Calculated properties

formula; symmetry; case; experiment; theory; result
C; Fd-3m; -; hole mass 1.1 m_e (diamond, 300 K); WC; m_h* (harmonic average over directions) 0.347 m0
Mo2CSi; P-6m2; -; -; DFT (LDA); atomic volume 12.1 Å³ per atom
B2 YZn; Pm-3m; +1% biaxial strain in the (001) plane; -; DFT (r2SCAN); "ab-plane ρ × λ 11.07 10⁻¹⁶ Ω m²; (ρλ)_c 11.29 10⁻¹⁶ Ω m²; energy difference ΔE with respect to the unstrained lattice 1.420 meV/atom; avg. in-plane stress (+ = tension) 1.061 GPa"
cubic BaF2; Fm-3m; +3% uniaxial strain along [110], other dimensions held; -; DFT (PBE); conduction-band effective mass 0.48 m0
fluorite-type CoSi2; -; -; -; LDA (VWN); "density of states N(E) averaged over approximately E_F ± 0.2 eV 0.339 states/eV per atom; mean carrier speed at the Fermi energy 7.546 10⁵ m/s"
Nb3Sb; Pm-3n; -; a = 5.263 Å (β-W), density 8.83 g/cm³ (β-W); DFT (PBEsol); "a-axis length 5.236 angstrom; mass density 9.267 g cm⁻³; mean NN distance 2.695 angstrom"
KH; Fm-3m; -; -; DFT (r2SCAN); calculated VBM–CBM gap 3.90 eV
VZrC2; P-6m2; fixed VTaC2 cell; -; DFT (r2SCAN); "density of states N(E) averaged over approximately E_F ± 0.2 eV 0.300 states/eV per atom; mean carrier speed at the Fermi energy 4.643 10⁵ m/s"